Computed values

At the rev-vdW-DF2//r2SCAN+rVV10 level, the reaction PH2* → PH* + H* (decomposition of an adsorbed fragment; the group's H moves to a surface C atom that is bonded to its site) at the two atoms of one dimer (C-PH2 and bare C) on otherwise H-covered 2×1 surface of diamond(001) (in-plane supercell area 1.01 nm²) (remark: r2SCAN+rVV10 missed its lab check on barriers) shows a barrier height of 0.56 eV and a reverse activation barrier E$_a$(rev) of 1.61 eV. At the DD-r2SCAN level, a Co dopant on an Y site (CoY) in cubic Y$_2$O$_3$ (6-fold O-coordinated Y site, mean distance 2.28 Å, total magnetic moment 5 μB for q = +3 and 6 μB for q = +2) (remark: the same atoms are lower as another defect; may be a broken-symmetry spin state; the spin is unsure; a lower electronic state was found; the host also self-traps holes; such barriers missed their lab check, and real ones can be far lower) shows a classical activation energy for hole capture at charge +2, from the CC diagram of 0.02 eV and a Marcus barrier for hole capture in charge state +2 of 0.02 eV. According to r2SCAN-D4/SMD//B3LYP-D4, wet OH⁻ etch of the Si-B bond of SiF$_3$-BH$_3$⁻ (boron-doped Si cluster) (1 M etchant, 3 more waters treated explicitly, associative channel) (remark: this method missed its lab check; in ωB97M-V/SMD it lies below a neighboring minimum, so is no barrier from that side; continuum solvation is poor at so high a charge) has a Gibbs free energy of the fourth transition state (Si-B bond cleavage) relative to the separated reactants at 25 °C of -4.2 kJ mol⁻¹. According to HSE06, oxygen vacancy near the a-HfO$_2$/a-Al$_2$O$_3$ interface (z = 0.9 Å into a-HfO$_2$ (z = 0 at interface 1), bonding neighbors: 1 Al, 2 Hf, E$_F$ = 0 at the a-HfO$_2$ VBM, O$_2$ molecules as chemical potential reference) (remark: one site in one model; a nearby site is lower; a lower state of another sort isn't counted; not checked against measurements) has a ΔE$_f$, charge state +1 of 3.19 eV. At the rev-vdW-DF2 level, H elimination from adsorbed Rh(hfac)(CO)$_2$, Rh(hfac)(CO)$_2$* → Rh(CF$_3$C(O)CC(CF$_3$)O)(CO)$_2$* + H*, on Rh(111) at a NH precoverage of 5.7 nm⁻² (1.57 nm² cell, hfac: hexafluoroacetylacetonate) (remark: the barrier may be too high, as the path starts above the reactants' lowest state) shows a transition-state C–H bond length for the bond being broken of 1.61 angstrom, a ν$_{imag}$ of the transition state (magnitude, slab frozen) of 937 1/cm, a net charge on the adsorbate at the saddle point (Bader partitioning) of -1.25 e and a ZPE correction to E$_a$,fwd of -0.24 eV. According to r2SCAN on r2SCAN+rVV10 geometries, a C atom (bonded to O and 2 C) of intact adsorbed acetylacetone (enol) on hydroxyl-terminated hexagonal La$_2$O$_3$(0001) with a surface OH density of 10.0 nm⁻² (surface coverage 0.83 nm⁻²) (remark: one of several forms of this termination; the surface is metastable, as it has a lower form; at best metastable, as a reacted form is lower; a bond of the surface opens; a little less sure, as it converged slowly) has a Q$_{Bader}$ of C (final state, incl. core-hole charge) of -0.50 e and a Bader electron gain ΔN of the adsorbate in response to core ionization (overestimates the transferred charge) of 0.21. At the r2SCAN-D4//ωB97X-D3(BJ) level, the product complex of the gas-phase ligand exchange NbF5 + Ga(CH3)3 → Nb(CH3)F4 + Ga(CH3)2F (singlet) (remark: not checked against measurements) shows an enthalpy change from the free reactants at 298 K of -88.0 kJ mol⁻¹. At the r2SCAN level, ZrSi$_2$(101) surface [Cmcm] (C49 structure, axes c < a < b, 13.0 Å slab, relaxed in the 1×1 cell, a cut that shares one atomic plane's atoms between the two sides, with Si outermost on one side and Zr and Si on the other, on the side cut with Zr and Si outermost, for the Si atom 0.05 Å below the outermost atom) (remark: may depend on the slab's thickness) shows an outward relaxation relative to the bulk-terminated position of 0.13 angstrom, a displacement parallel to the surface from the ideal bulk site of 0.11 angstrom, a Bader effective charge Q of -0.88 e and a shortest Si-Si interatomic distance of 2.328 angstrom. At the r2SCAN level, an O atom (bonded to 1 In, 1 Ga and 2 Zn; 3.55 Å from the defect) at an O vacancy holding two H (charge 0; as two H on metals; the missing O was bonded to 2 In, 1 Ga and 1 Zn; nearest metals Zn at 1.7 Å, Ga at 2.0 Å, In at 2.8 Å, In at 2.8 Å and In at 3.2 Å) in a-InGaZnO (In:Ga:Zn = 3:2:1) (remark: such values missed their lab check; a learned potential made the glass; includes a lasting rearrangement of the glass) shows a NQCC C_Q for ¹⁷O of -2.30 MHz and an electric field gradient asymmetry parameter of 0.74. At the PBEsol on r2SCAN geometries level, interstitial Cr in Ni2Si [Pnma] (remark: not checked against measurements; it pushes an atom of Ni off its site) shows a dissolution energy of Cr, referenced to bulk Cr of 3.98 eV. According to LAK on r2SCAN geometries, an O atom (bonded to 2 Ga; to 3 Ga without the defect; 3.16 Å from the defect) at interstitial H (charge -1; as a hydroxyl; nearest metals Ga at 2.4 Å, Ga at 2.4 Å, Ga at 2.9 Å, Ga at 3.3 Å and Ga at 3.4 Å) in Ga$_2$O$_3$ in the amorphous phase (remark: such values missed their lab check; a learned potential made the glass; metals trap two of the electrons; includes a lasting rearrangement of the glass; the sign means little, as η is near 1) has a NQCC C_Q for ¹⁷O of -4.97 MHz. According to r2SCAN with semicore states, an O atom (bonded to 3 Ga at 1.84 to 1.98 Å) in amorphous Ga-Zn mixed oxide with a molar Ga-to-Zn ratio of 1:1 (no defects, quench #4) (remark: such values missed their lab check; a learned potential made the glass) has a NQCC C_Q for ¹⁷O of 5.12 MHz. At the r2SCAN level, an In atom (bonded to 4 O; 3.95 Å from the defect) at an O vacancy holding two H (charge 0; as two H on metals; the missing O was bonded to 3 In; nearest metals In at 1.9 Å, In at 2.1 Å, In at 2.3 Å, In at 3.1 Å and Ga at 3.4 Å) in a-InGaZnO (In:Ga:Zn = 2:1:1) (remark: not checked against measurements; a learned potential made the glass; with the core hole its sign may differ) shows an initial-state In 1s core-level binding energy shift relative to the In average in the defect-free film of 0.32 eV and an initial-state ΔBE(In 1s) vs. the same atom without the defect of 0.14 eV. At the HSE06 on r2SCAN geometries level, an O atom (bonded to 1 In and 2 Ga; 3.21 Å from the defect) at interstitial H (charge -1; as a hydroxyl; nearest metals Ga at 2.5 Å, In at 2.7 Å, Ga at 2.9 Å, In at 2.9 Å and Ga at 3.1 Å) in a-InGaZnO (In:Ga:Zn = 2:3:1) (remark: such values missed their lab check; a learned potential made the glass; metals trap two of the electrons, and in HSE06 such forms are almost never as stable as charge +1) shows a NQCC C_Q for ¹⁷O of 4.75 MHz. At the PBEsol on HSE06 geometries level, Cd at a substitutional site (CdGe) in diamond-cubic Ge (defect charge 0, spin quantum number S = 1, quasi-C3v symmetry, lattice fixed at experiment) (remark: probably depends on the cell's size; sensitive to the k-mesh) shows a total cadmium spin population of 0.11 electrons and a total germanium spin population of 1.89 electrons. At the PBEsol level, a rhenium adatom on gold (111) (remark: the same calculation in r2SCAN+rVV10 missed its lab check on barriers) shows a lowest hopping diffusion barrier of 0.108 eV and an adatom–surface atom exchange barrier, E$_{ex}$ of 0.480 eV. At the r2SCAN level, interstitially incorporated Ga in amorphous W$_{50}$Si$_{20}$N$_{30}$ (initially placed in the largest voids and relaxed, averaged over sites) (remark: a learned potential made the glass) shows a Bader effective charge of Ga at the easiest hop's saddle, positive for electron loss of 0.29 e, a volume enclosed by the zero-flux surfaces around Ga at the lowest-barrier hop's saddle point of 13.3 Å3, a Ga magmom at the transition state of the easiest hop of 0 μB and a nearest-neighbor distance of Ga at the saddle point of the lowest-barrier hop of 2.18 angstrom. At the r2SCAN level, cubic SrTiO$_3$ (Pm-3m) with Sb/(Sb+Ti) = 12.5% (2.1×10²¹ cm⁻³) (non-SOC calculation, ordered array of neutral impurities, host at its undoped r2SCAN lattice constants) (remark: not checked against measurements; forms that distort the whole host were lower) shows an electron Fermi energy (E$_F$ − E$_c$) with the donors replaced by host atoms and their electrons compensated by jellium of 0.227 eV. At the RPBE//rev-vdW-DF2 level, the reaction Ru(C6H6)(chd)* → Ru(cyclo[CH2CHCHCHCHCH])(C6H6)* + H* on Al-terminated RuAl(100) precovered with 1.2 chd per nm² (1.61 nm² cell, chd: 1,3-cyclohexadiene) shows an apparent activation barrier, referenced to the gas-phase reactant of 1.95 eV and a ΔE$_{TS}$ relative to the clean surface (gas-phase reference for both) of 0.61 eV. According to r2SCAN on HSE06 geometries, Si on Hf's site next to Ta on Hf's site in HfZrO4 [Pc] (polar orthorhombic phase, Hf and Zr in alternate (001) planes, charge 0, spin 1/2, about C1 symmetry, nucleus: O with 1 Ta at 2.06 Å, 1 Hf at 2.12 Å and 1 Zr at 2.13 Å, 2.06 Å from the atom with the most spin) (remark: this charge is never the stable one) has a ¹⁷O quadrupole coupling constant of 2.01 MHz and an integrated spin magnetization in the atom's Voronoi volume of 0.037 electrons. At the HSE06 on r2SCAN geometries level, an O atom (bonded to 2 In and 2 Zn; 2.76 Å from the defect) (the lower in coupling of 2 such) at an O vacancy holding two H (charge 0; as two H on metals; the missing O was bonded to 2 In and 2 Zn; nearest metals In at 2.0 Å, Zn at 2.1 Å, Zn at 2.2 Å, In at 2.9 Å and Ga at 3.1 Å) in amorphous In-Ga-Zn oxide (In:Ga:Zn = 1:1:4) (remark: such values missed their lab check; a learned potential made the glass) shows a NQCC C_Q for ¹⁷O of 2.01 MHz. According to PBE0-D3(BJ)//ωB97X-D3(BJ), the metathesis reaction MoOCl$_4$ + GeH$_4$ → MoH(O)Cl$_3$ + GeH$_3$Cl in the gas phase (remark: not checked against measurements) has a 298 K activation enthalpy for the singlet channel measured from the separated-reactant asymptote of 83.0 kJ mol⁻¹. According to PBEsol, Zr on Ta's site at the ⟨100⟩ edge dislocation in Ta [Im$\bar{3}$m] (slip vector ⟨100⟩ on (011), line sense along ⟨011⟩, one defect per 9.3 Å of dislocation length) (remark: the same calculation in r2SCAN missed its lab check) has a binding energy to the dislocation (positive = attractive) of 1.23 eV. According to RPBE//r2SCAN+rVV10, the reaction Sr(CH3COO)* + F* → Sr vacancy + SrF(CH3COO)(g) at a top Sr atom (originally bonded to 7 F) on (111) SrF$_2$ (1.29 nm² slab cell) (remark: not checked against measurements) has an etch product desorption energy of 4.31 eV. At the PBEsol level, NaCl [Fm-3m] (in shear on (001) along [110], other stresses relaxed) (remark: the same calculation in r2SCAN missed its lab check) shows an ideal shear strength (first maximum of the true stress) of 2.32 GPa. At the HSE06 on r2SCAN geometries level, an O atom (bonded to 2 Ga and 1 Zn; 3.50 Å from the defect) at interstitial H (charge -1; as H on metal; nearest metals Zn at 1.7 Å, Ga at 1.7 Å, Zn at 2.5 Å, Ga at 2.9 Å and Ga at 3.1 Å) in amorphous Ga-Zn mixed oxide with a molar Ga-to-Zn ratio of 5:1 (remark: such values missed their lab check; a learned potential made the glass; usually not the lowest form at this charge) shows a NQCC C_Q for ¹⁷O of -5.54 MHz. At the HSE06 ΔSCF on r2SCAN geometries level, a Zn atom (neighbours O at 1.84, 1.87 and 1.93 Å; nearest metal Zn at 3.01 Å; 2.29 Å from the defect) at an O vacancy (charge +2; the missing O was bonded to 4 Zn; nearest metals Zn at 2.0 Å, Zn at 2.1 Å, Zn at 2.1 Å, Zn at 2.3 Å and Ga at 3.3 Å) in amorphous In-Ga-Zn oxide (In:Ga:Zn = 5:1:6) (remark: not checked against measurements; a learned potential made the glass; without the cell's charged background, about 0.2 eV higher per unit of positive charge) shows an E$_B$(Zn 2p) − ⟨E$_B$(Zn 2p, defect-free film)⟩ of 1.04 eV. At the r2SCAN with semicore states level, a Zn atom (bonded to 4 O at 1.92 to 2.09 Å) in amorphous In-Zn mixed oxide with a molar In-to-Zn ratio of 2:1 (no defects, quench #4) (remark: such values missed their lab check; a learned potential made the glass) shows a QCC C_Q for Zn-67 of 33.3 MHz. According to RPBE on r2SCAN geometries, W migration by the vacancy mechanism in IrAl [Pm-3m] (on Ir's site, paired with a vacancy of Ir) (remark: not checked against measurements; may not be converged with the cell's size; a structure wasn't relaxed in its final electronic state) has an impurity–vacancy binding energy (positive if attractive) of -0.29 eV. According to r2SCAN, an O atom (bonded to 3 In and 1 Ga; 3.95 Å from the defect) at an O vacancy holding one H (charge +1; as H on metal; the missing O was bonded to 1 In and 2 Ga; nearest metals Ga at 1.9 Å, In at 2.2 Å, Ga at 2.4 Å, Ga at 2.9 Å and Ga at 3.5 Å) in amorphous In-Ga oxide (In:Ga = 1:1) (remark: such values missed their lab check; a learned potential made the glass) has a NQCC C_Q for ¹⁷O of -1.63 MHz and an electric field gradient asymmetry parameter of 0.76. At the PBEsol level, the band of the O-H stretch of hydrogen-bonded OH bonded to two Al (the lower in wavenumber of 2 such; one mode per cell) at the reacting site after the step O-H* + SiPh(OMe)3 → O-SiPh(OMe)2* + MeOH on hydroxyl-covered (0001) face of alpha-Al$_2$O$_3$ with 15.3 bridged OH groups/nm² (1.4 nm² per periodic cell) (remark: not checked against measurements; the product may have lower forms) shows an I$_{IR}$ per cell (E ⊥ surface) of 220 km/mol. According to r2SCAN on HSE06 geometries, a S–C defect pair (SN–CN) in wurtzite AlN [P6$_3$mc] (charge +1, spin 1/2, about Cs symmetry, nucleus: Al with 3 N at 1.87 to 1.89 Å and 1 C at 2.03 Å, 2.03 Å from the atom with the most spin) (remark: the isotropic part lacks core polarization) has an isotropic hyperfine parameter a for ²⁷Al of 44.0 MHz and an axial part b of the aluminum-27 hyperfine interaction (A∥ = A$_{iso}$ + 2b) of 14.7 MHz.